{"formula": "the reaction Mo((CH3)3CN)2(N(CH3)2)2* → Mo((CH3)3CN)2(N(CH3)2)* + N(CH3)2* on Mo(321) precovered with 7.8 H per nm²", "case": "1.67 nm² cell", "xc": "RPBE//rev-vdW-DF2", "remark": "the barrier may be far too high, as the path may not begin at the reactant's lowest pose; the saddle has no imaginary mode on a rigid slab", "transition-state energy relative to the gas-phase reactant [eV]": 0.95, "ETS(covered) − ETS(clean), both relative to the gas phase [eV]": 1.13}
{"formula": "the reaction CH3CH2OH* → CH3CH2O* + H* on Ru(0001) precovered with 5.9 CH3 per nm²", "case": "1.02 nm² cell", "xc": "rev-vdW-DF2", "remark": "this method missed its lab check on clean surfaces' barriers; any barrier to entering the layer is left out", "transition-state energy relative to the gas-phase reactant [eV]": 0.20}